DFT (r2SCAN) gives the (100) surface plane of EuZn2Sn2 in P4/nmm (d_slab = 4.5 Å) a net magnetic moment of 1.4 μB/atom. SG4 predicts that a slab model of the (100) surface of Au3InGaSb (slab thickness of about 8 Å, indexed in the ordered cell, In atoms nearest the surface replaced with Pb) has a density of states within about 0.2 eV of the Fermi level of 0.357 states/eV per atom. hybrid DFT (HSE06) gives a neutral palladium vacancy defect (site 1 of 4) in TaPd9Zn2 in P4/mmm (48-site supercell) a density of states within about 0.4 eV of the Fermi level of 0.474 states/eV per atom. HSE06+D3(BJ) gives a two-dimensional structure of AuBi2F12 in P-1 (1 layer thick) a computed band gap of 0.0 eV. DFT-PBEsol predicts that a neutral aluminum vacancy defect in La3TiAl2O9 in Cmmm (30-site supercell) has a density of states within about 0.4 eV of the Fermi level of 0.443 states/eV per atom, a spin polarisation near the Fermi level of -11.26 %, a net spin moment of the cell of 0.778 μB and a largest spin moment on one atom of 0.209 μB. DFT (r2SCAN) gives BaLaAl2O6 in P4/mmm a density of states within about 0.4 eV of the Fermi level of 0.625 states/eV per atom. PBEsol+DMFT predicts that the (101) surface plane of Fe5Ir in P4/mmm (d_slab = 8.0 Å) has a computed band gap of 0.0 eV. r²SCAN+rVV10+SOC gives the (110) surface of Nb3SiN in Cmcm (12.5 Å film) (remark: doubtful: it includes the strain energy of another functional's geometry) a surface energy of 2.8 J/m2. PET-MAD-S 1.6 (machine-learned potential) gives a gallium-on-magnesium substitution in ordered Mg0.5Hg0.5Se in I-42d (site fraction 1/10) a substitution energy of 1.4 eV. DFT-PBEsol gives a strontium-on-lanthanum substitution in LaSc5Al4 in P4/mmm (site fraction 1/4) a substitution energy of 0.9 eV. vdW-DF gives the (010) surface plane of NaO3 in Imm2 (d_slab = 10.8 Å) a work function of 5.3 eV. r²SCAN+rVV10 predicts that NiC2N2SeS in Cm has a density of 3.209 g/cm³, a mean distance to the nearest neighbour of 1.434 Å, a lattice constant a of 10.51 Å, a lattice constant b of 3.685 Å, a lattice constant c of 6.076 Å and a β of the conventional cell of 102.7 °. DFT (r2SCAN) gives the (110) surface plane of Ca3Pd2Au in P4/mmm (d_slab = 7.4 Å) a mean distance to the nearest neighbour of 2.972 Å, a distance between the film's outermost nuclei of 5.111 Å and a shortest distance between two atoms of 2.853 Å. DFT-PBEsol predicts that the (100) surface plane of Pt2NiZn in I4/mmm (d_slab = 3.9 Å) has a density of states within about 0.2 eV of the Fermi level of 1.111 states/eV per atom and a largest spin moment on one atom of 0.000 μB. hybrid DFT (HSE06) gives the (100) surface plane of TiSiO4 in P-42_1m (d_slab = 6.6 Å) a computed smallest direct gap of 4.018 eV. DFT (r2SCAN) predicts that Li4Nb4S7O in Cm has a formation energy of -1.6 eV/atom. EAM (force field) predicts that TaCo8 in I4/mmm (remark: without LO-TO splitting) has a highest zone-center phonon frequency of 270 cm-1. WC predicts that the (110) surface plane of FeNi2 in I4/mmm (d_slab = 7.0 Å) (remark: doubtful: it includes the strain energy of another functional's geometry) has a surface energy of 2.9 J/m2. AM05 gives Y3Ni2AuIn3 in P-62m a density of states within about 0.2 eV of the Fermi level of 0.669 states/eV per atom. MACE-MPA-0 (machine-learned potential) predicts that Sr2P in Fd-3m has a lowest optical phonon at the zone centre (negative if imaginary) of 55.34 cm⁻¹. hybrid DFT (HSE06) predicts that BaPtGe3 in I4mm (remark: doubtful: it includes the strain energy of another functional's geometry) has a formation energy of -0.7 eV/atom. hybrid DFT (HSE06) gives TiRu3Al2 in Cmmm (remark: doubtful: it includes the strain energy of another functional's geometry) a formation energy of -0.9 eV/atom. SevenNet-l3i5 (machine-learned potential) gives In2Ir2O7 in Fd-3m a volume of 12 Å³/atom. PET-OMat-S (machine-learned potential) gives a lead-on-aluminum substitution (6-fold site) in MgGaAlO4 in Cm (site fraction 1/8) a substitution energy of 6.9 eV.